Calculated properties

Q: What does r2SCAN+rVV10 give for Pt-doped W(110) with 0.25 ML Pt substituted in the surface layer (remark: the added element's arrangement is assumed)?
A: The mean d-band energy of surface-layer Pt relative to the Fermi energy is -3.14 eV and the mean d-band energy of surface-layer W relative to the Fermi energy is -0.11 eV.

Q: What does r2SCAN+rVV10 give for the platinum (111) surface (remark: the program warned about an electronic state)?
A: The mean d-band energy of surface-layer Pt relative to the Fermi energy is -2.36 eV.

Task: estimate the r2SCAN+rVV10 result for Pt-doped Ta(110) with 0.25 ML Pt substituted in the surface layer (remark: the added element's arrangement is assumed).
Answer: mean d-band energy of surface-layer Pt relative to the Fermi energy -3.11 eV and mean d-band energy of surface-layer Ta relative to the Fermi energy 1.01 eV